| crystal | space group | system | method | remark | result |
|---|---|---|---|---|---|
| transition state in the aqueous cleavage of the Ge-H bond of GeH2(GeH3)-H (a cluster model of germanium) by HF with H3O⁺ | - | 3 further explicit waters, etchant at 1 mol/L, its parts already together, direct path with no adduct; at this point: Ge-F forms, Ge-H breaks and 3 H transfers | B3LYP-D4/C-PCM | - | Ge–H_LG distance (LG: leaving group) 1.776 Å; magnitude of the imaginary frequency ν‡ 817 cm⁻¹; incipient Ge–F bond length 2.178 Å; ∠(incoming group···central atom–leaving group) 175 deg |
| missing O atom near the SiO$_{2}$-on-4H-SiC interface on the polar faces (model 4) | - | 3.3 Å into the amorphous SiO2 from interface 1, the Si face, (0001), of 4H-SiC against SiO2, total charge 0, reaction: Si-Si + a free H atom → Si• + H-Si, or a bridge of H | LC-ωPBE | one path at one site in one model; may include a change elsewhere in the stack; the start is hardly a minimum; not checked against measurements | forward reaction barrier 0.03 eV; ΔE = E$_{final}$ − E$_{initial}$ -2.44 eV |
| Re/β-Mo$_{2}$N(001) (single adatom, clean surface) | - | - | transition-state theory on r²SCAN+rVV10 with rev-vdW-DF2's prefactor | this method missed its lab check on barriers; the adatom is metastable, as it's lower once it enters or rearranges the surface; functionals disagree on its spin; the slab's magnetism may be an artefact | single-path hopping rate in the most favourable direction at 25 °C 5.4e-07 s⁻¹; single-path hopping rate in the most favourable direction at 100 °C 0.0025 s⁻¹; single-path hopping rate in the most favourable direction at 250 °C 39 s⁻¹; single-path hopping rate in the most favourable direction at 400 °C 8200 s⁻¹ |
| β-Si$_{3}$N$_{4}$ | - | complex formed by boron at the silicon position and magnesium at the silicon position, charge -2, spin 1/2, about Cs symmetry, nucleus: Si with 4 N at 1.72 to 1.74 Å, 3.36 Å from the atom with the most spin, mean of 2 alike | r²SCAN on HSE06 geometries | - | Voronoi atomic spin population ρ 0.000 electrons |
| Li$_{2}$Sn$_{5}$ | P4/mbm | r2SCAN structure | r2SCAN | - | ballistic conductance per unit area across the (001) plane 0.646 ×10¹⁵ S/m²; ballistic conductance per unit area across the (100) plane 0.696 ×10¹⁵ S/m²; ballistic conductance per unit area across the (110) plane 0.633 ×10¹⁵ S/m²; ballistic conductance per unit area across the (101) plane 0.675 ×10¹⁵ S/m²; ballistic conductance per unit area across the (111) plane 0.699 ×10¹⁵ S/m² |
| In$_{0.5}$Ga$_{0.5}$P(001)-(2×2) surface covered by H | - | loss peak (mostly the P-H stretch of PH bonded to Ga, In and P) in the infrared difference spectrum (after less before, reacting groups only, field normal to the surface, 20 cm-1 line width) of the step Zn(CH3)2(g) + H* → ZnCH3* + CH4(g) (at a surface P atom; with one H on each dimer), 1.3 nm² cell | r²SCAN+rVV10 | the product may have lower forms | harmonic vibrational wavenumber ν̃ 2398 cm⁻¹ |
| WC | P$\bar{6}$m2 | iron at the carbon position, rich limits set by the pure elements or spontaneous vacancies, ignoring other compounds | optB86b-vdW on r²SCAN geometries | not checked against measurements | defect formation energy of dissolved Fe, W-rich chemical potentials, bulk Fe reference 5.81 eV; defect formation energy of dissolved Fe, C-rich chemical potentials, bulk Fe reference 6.30 eV |
| HfSiO4 | I41/amd | Al on Si's site next to a vacancy of O, charge +1 | r2SCAN | such values missed their lab check | O 1s initial-state CLS (binding-energy scale, perfect-crystal reference) of one atom at a distance of 1.7 Å from the defect centre 0.04 eV; O 1s core-electron binding energy shift ΔCEBE referenced to defect-free bulk (initial-state model, mean of 2 atoms at a distance of 1.9 Å from the defect centre) -0.71 eV; O 1s core-electron binding energy shift ΔCEBE referenced to defect-free bulk (initial-state model, mean of 2 atoms at a distance of 3.0 Å from the defect centre) 0.30 eV; O 1s initial-state CLS (binding-energy scale, perfect-crystal reference) of one atom at a distance of 3.2 Å from the defect centre 0.61 eV; O 1s core-electron binding energy shift ΔCEBE referenced to defect-free bulk (initial-state model, mean of 2 atoms at a distance of 3.3 Å from the defect centre) 0.49 eV; O 1s initial-state CLS (binding-energy scale, perfect-crystal reference) of one atom at a distance of 3.4 Å from the defect centre 0.59 eV |